Simulation summary

Formula; Symmetry; Method; Theoretical E_g [eV]
Rb₃TaTe₄ (rubidium tantalum telluride); No. 217; hybrid DFT (HSE06); 2.01
double perovskite Sr₂YBiO₆; -; an optimally tuned hybrid with spin-orbit coupling; 4.54